DFT results

* monoclinic Ba2Mg2Sb3 [C2/m]: HSE06 shortest Mg–X distance (X in the first shell) 2.828 Å, first-shell Mg bond distance (max.) 3.008 Å
* monoclinic MgSn3PbSe5 [Cm]: HSE06 shortest Mg–X distance (X in the first shell) 2.745 Å, first-shell Mg bond distance (max.) 2.857 Å
* MgCd2Zn3Te6 [Cm]: r2SCAN shortest Mg–X distance (X in the first shell) 2.748 Å, first-shell Mg bond distance (max.) 2.798 Å